| Crystal | Symmetry | Theory | Total magnetic moment per atom [μB/atom] |
|---|---|---|---|
| TlBiSe2 | R-3m | r2SCAN+rVV10 | 0.0 |
| marcasite-type RuP2 | Pnnm | HSEsol | 0.0 |
| CuKTe₂Zn | Cm | r2SCAN+rVV10 | 0.0 |
| CaBeAs2 | Fmm2 | r2SCAN | 0.0 |